Simulation summary

1. Cd3Mg2SSe4 [R3m, rhombohedral], (11-20) surface plane, film thickness 8.4 Å: DFT (LDA) ionization potential 6.10 eV